amorphous phase of InGaZnO4 (270 K/ps quench), In atom (neighbours O at 2.06, 2.10, 2.15, 2.19 and 2.21 Å; nearest metal Ga at 2.99 Å; 2.48 Å from the defect) at an O vacancy (charge +1; the missing O was bonded to 1 In, 1 Ga and 1 Zn; nearest metals Zn at 1.7 Å, Ga at 2.1 Å, In at 2.5 Å, Ga at 3.2 Å and Ga at 3.5 Å) | r²SCAN (remark: not checked against measurements; a learned potential made the glass; this method's Ga and In couplings were 30 to 70% too small in two measured radicals; the isotropic part lacks core polarization; this form is never the stable one in HSE06) | A_iso(¹¹⁵In): 75.0 MHz | ¹¹⁵In hyperfine interaction along the principal axis of weakest coupling: 63.0 MHz | ¹¹⁵In HFCC (intermediate-magnitude principal component): 64.0 MHz | principal ¹¹⁵In hyperfine coupling constant of greatest magnitude: 97.0 MHz
a-In–Ga–Zn–O with cation ratio In:Ga:Zn = 3:2:1, In atom (neighbours O at 2.11, 2.16, 2.17, 2.18 and 2.21 Å; H at 2.00 Å; nearest metal Ga at 3.06 Å; 1.97 Å from the defect) at an O vacancy holding one H (charge 0; as H on metal; the missing O was bonded to 2 In and 1 Ga; nearest metals Ga at 1.9 Å, In at 2.0 Å, In at 2.3 Å, Ga at 3.3 Å and Zn at 3.4 Å) | r²SCAN (remark: not checked against measurements; a learned potential made the glass; it may ionize in a larger cell; this method's Ga and In couplings were 30 to 70% too small in two measured radicals; the isotropic part lacks core polarization; this form is never the stable one in HSE06) | A_iso(¹¹⁵In): 219 MHz | ¹¹⁵In hyperfine interaction along the principal axis of weakest coupling: 204 MHz | ¹¹⁵In HFCC (intermediate-magnitude principal component): 206 MHz | principal ¹¹⁵In hyperfine coupling constant of greatest magnitude: 247 MHz
a-In–Ga–Zn–O with cation ratio In:Ga:Zn = 5:1:6, In atom (neighbours O at 2.05, 2.07 and 2.12 Å; nearest metal Zn at 2.73 Å; 1.63 Å from the defect) with the most spin in its sphere at an O vacancy (charge +1; the missing O was bonded to 1 In and 3 Zn; nearest metals In at 1.6 Å, Zn at 2.0 Å, Zn at 2.2 Å, Zn at 2.6 Å and Zn at 3.0 Å) | HSE06 on r²SCAN geometries (remark: not checked against measurements; a learned potential made the glass; this method's Ga and In couplings were 30 to 70% too small in two measured radicals; the isotropic part lacks core polarization; this form is never the stable one in HSE06) | A_iso(¹¹⁵In): 2854 MHz | ¹¹⁵In hyperfine interaction along the principal axis of weakest coupling: 2752 MHz | ¹¹⁵In HFCC (intermediate-magnitude principal component): 2757 MHz | principal ¹¹⁵In hyperfine coupling constant of greatest magnitude: 3053 MHz
amorphous In-Zn-O with In:Zn = 5:1, In atom (neighbours O at 2.14, 2.19, 2.19, 2.19, 2.25 and 2.27 Å; nearest metal In at 3.21 Å; 4.84 Å from the defect) at an O vacancy (charge +1; the missing O was bonded to 4 In; nearest metals In at 1.9 Å, In at 2.1 Å, In at 2.4 Å, In at 2.9 Å and In at 3.7 Å) | r²SCAN (remark: not checked against measurements; a learned potential made the glass; it may ionize in a larger cell; this method's Ga and In couplings were 30 to 70% too small in two measured radicals; the isotropic part lacks core polarization; this form is never the stable one in HSE06) | A_iso(¹¹⁵In): 101 MHz | ¹¹⁵In hyperfine interaction along the principal axis of weakest coupling: 99.0 MHz | ¹¹⁵In HFCC (intermediate-magnitude principal component): 99.0 MHz | principal ¹¹⁵In hyperfine coupling constant of greatest magnitude: 104 MHz
a-In–Ga–Zn–O with cation ratio In:Ga:Zn = 2:3:1, In atom (neighbours O at 2.09, 2.13, 2.14, 2.15 and 2.30 Å; nearest metal Ga at 3.18 Å; 4.09 Å from the defect) at an O vacancy (charge +1; the missing O was bonded to 1 In and 2 Ga; nearest metals Ga at 1.7 Å, In at 2.1 Å, Ga at 2.6 Å, Ga at 2.6 Å and Ga at 3.4 Å) | r²SCAN (remark: not checked against measurements; a learned potential made the glass; this method's Ga and In couplings were 30 to 70% too small in two measured radicals; the isotropic part lacks core polarization; this form is never the stable one in HSE06) | A_iso(¹¹⁵In): 35.8 MHz | ¹¹⁵In hyperfine interaction along the principal axis of weakest coupling: 35.4 MHz | ¹¹⁵In HFCC (intermediate-magnitude principal component): 35.5 MHz | principal ¹¹⁵In hyperfine coupling constant of greatest magnitude: 36.6 MHz
amorphous In-Ga-O with In:Ga = 2:1, In atom (neighbours O at 2.05, 2.12, 2.15 and 2.24 Å; nearest metal Ga at 3.06 Å; 1.89 Å from the defect) with the most spin in its sphere at an O vacancy (charge +1; the missing O was bonded to 4 In; nearest metals In at 1.9 Å, In at 2.1 Å, In at 2.3 Å, In at 2.5 Å and Ga at 3.4 Å) | HSE06 on r²SCAN geometries (remark: not checked against measurements; a learned potential made the glass; it may ionize in a larger cell; this method's Ga and In couplings were 30 to 70% too small in two measured radicals; the isotropic part lacks core polarization; this form is never the stable one in HSE06) | A_iso(¹¹⁵In): 1541 MHz | ¹¹⁵In hyperfine interaction along the principal axis of weakest coupling: 1505 MHz | ¹¹⁵In HFCC (intermediate-magnitude principal component): 1506 MHz | principal ¹¹⁵In hyperfine coupling constant of greatest magnitude: 1613 MHz
a-In–Ga–Zn–O with cation ratio In:Ga:Zn = 1:1:4, In atom (neighbours O at 2.06, 2.14, 2.15, 2.16 and 2.36 Å; nearest metal Zn at 2.99 Å; 5.03 Å from the defect) at an O vacancy (charge +1; the missing O was bonded to 4 Zn; nearest metals Zn at 1.9 Å, Zn at 2.1 Å, Zn at 2.3 Å, Zn at 3.1 Å and In at 3.5 Å) | HSE06 on r²SCAN geometries (remark: not checked against measurements; a learned potential made the glass; this method's Ga and In couplings were 30 to 70% too small in two measured radicals; the isotropic part lacks core polarization; this form is never the stable one in HSE06) | A_iso(¹¹⁵In): 54.8 MHz | ¹¹⁵In hyperfine interaction along the principal axis of weakest coupling: 53.5 MHz | ¹¹⁵In HFCC (intermediate-magnitude principal component): 53.8 MHz | principal ¹¹⁵In hyperfine coupling constant of greatest magnitude: 57.1 MHz
a-In–Ga–Zn–O with cation ratio In:Ga:Zn = 1:1:2, In atom (neighbours O at 2.10, 2.11, 2.27 and 2.31 Å; nearest metal Zn at 3.11 Å; 1.95 Å from the defect) with the most spin in its sphere at an O vacancy (charge +1; the missing O was bonded to 2 In and 2 Zn; nearest metals In at 2.0 Å, Zn at 2.0 Å, In at 2.5 Å, Zn at 2.6 Å and Zn at 3.5 Å) | r²SCAN (remark: not checked against measurements; a learned potential made the glass; this method's Ga and In couplings were 30 to 70% too small in two measured radicals; the isotropic part lacks core polarization; this form is never the stable one in HSE06) | A_iso(¹¹⁵In): 4641 MHz | ¹¹⁵In hyperfine interaction along the principal axis of weakest coupling: 4529 MHz | ¹¹⁵In HFCC (intermediate-magnitude principal component): 4532 MHz | principal ¹¹⁵In hyperfine coupling constant of greatest magnitude: 4863 MHz
a-In–Ga–Zn–O with cation ratio In:Ga:Zn = 1:2:1, In atom (neighbours O at 2.12, 2.18, 2.20, 2.20, 2.21 and 2.30 Å; nearest metal Zn at 3.11 Å; 6.17 Å from the defect) at an O vacancy holding one H (charge 0; as H on metal; the missing O was bonded to 1 In and 2 Ga; nearest metals Ga at 1.9 Å, In at 2.1 Å, Ga at 2.6 Å, Zn at 2.7 Å and In at 3.3 Å) | r²SCAN (remark: not checked against measurements; a learned potential made the glass; this method's Ga and In couplings were 30 to 70% too small in two measured radicals; the isotropic part lacks core polarization; this form is never the stable one in HSE06) | A_iso(¹¹⁵In): 52.8 MHz | ¹¹⁵In hyperfine interaction along the principal axis of weakest coupling: 50.4 MHz | ¹¹⁵In HFCC (intermediate-magnitude principal component): 50.6 MHz | principal ¹¹⁵In hyperfine coupling constant of greatest magnitude: 57.5 MHz
a-In–Ga–Zn–O with cation ratio In:Ga:Zn = 2:1:1, In atom (neighbours O at 2.10, 2.13, 2.15, 2.24 and 2.32 Å; nearest metal Ga at 3.04 Å; 2.23 Å from the defect) with the most spin in its sphere at an O vacancy (charge +1; the missing O was bonded to 2 In and 2 Zn; nearest metals Zn at 2.2 Å, In at 2.2 Å, In at 2.3 Å, Zn at 2.5 Å and Zn at 3.5 Å) | LAK on r²SCAN geometries (remark: not checked against measurements; a learned potential made the glass; it may ionize in a larger cell; the isotropic part lacks core polarization; this form is never the stable one in HSE06) | A_iso(¹¹⁵In): 1203 MHz | ¹¹⁵In hyperfine interaction along the principal axis of weakest coupling: 1170 MHz | ¹¹⁵In HFCC (intermediate-magnitude principal component): 1171 MHz | principal ¹¹⁵In hyperfine coupling constant of greatest magnitude: 1266 MHz
a-In–Ga–Zn–O with cation ratio In:Ga:Zn = 4:2:3, In atom (neighbours O at 2.05, 2.11, 2.12, 2.19 and 2.28 Å; nearest metal In at 3.06 Å; 4.38 Å from the defect) at an O vacancy (charge +1; the missing O was bonded to 1 In and 2 Ga; nearest metals Ga at 1.8 Å, In at 1.9 Å, Ga at 2.9 Å, In at 3.0 Å and Zn at 3.3 Å) | HSE06 on r²SCAN geometries (remark: not checked against measurements; a learned potential made the glass; this method's Ga and In couplings were 30 to 70% too small in two measured radicals; the isotropic part lacks core polarization; this form is never the stable one in HSE06) | A_iso(¹¹⁵In): 82.0 MHz | ¹¹⁵In hyperfine interaction along the principal axis of weakest coupling: 79.0 MHz | ¹¹⁵In HFCC (intermediate-magnitude principal component): 79.4 MHz | principal ¹¹⁵In hyperfine coupling constant of greatest magnitude: 87.8 MHz
amorphous In-Ga-O with In:Ga = 1:1, In atom (neighbours O at 2.05, 2.09, 2.12, 2.18 and 2.19 Å; nearest metal Ga at 3.12 Å; 4.66 Å from the defect) at an O vacancy (charge +1; the missing O was bonded to 3 Ga; nearest metals Ga at 1.8 Å, Ga at 2.5 Å, Ga at 2.7 Å, In at 3.0 Å and Ga at 3.3 Å) | r²SCAN (remark: not checked against measurements; a learned potential made the glass; it may ionize in a larger cell; this method's Ga and In couplings were 30 to 70% too small in two measured radicals; the isotropic part lacks core polarization; this form is never the stable one in HSE06) | A_iso(¹¹⁵In): 190 MHz | ¹¹⁵In hyperfine interaction along the principal axis of weakest coupling: 187 MHz | ¹¹⁵In HFCC (intermediate-magnitude principal component): 187 MHz | principal ¹¹⁵In hyperfine coupling constant of greatest magnitude: 196 MHz